ordered In₀.₆₂₅Ga₀.₃₇₅As [#25], Pmm2 ordered phase, 54% dissimilar pairs
functional: optB88-vdW
remark: doubtful: it includes the strain energy of another functional's geometry
energy per atom referenced to the Pmm2-ordered phase with 38% unlike pairs: 0.074 meV/atom